{"formula": "orthorhombic Pt1 Rb2 Te2", "sg": "Immm, orthorhombic", "xc": "PET-OMat-S+D3(BJ) (machine-learned potential)", "cell volume per atom [Å³ per atom]": 34.1}